First-principles data

| compound | functional | remark | Bi–V pair migration energy along [1-10] (Rh sites) [eV] | Bi–V pair migration energy along [33-2] (Rh sites) [eV] |
|---|---|---|---|---|
| Bi diffusion along the Σ11 [1-10] symmetric tilt boundary with a (113) boundary plane in fcc Rh | PBEsol | the same calculation in r2SCAN missed its lab check | 1.86 | 2.62 |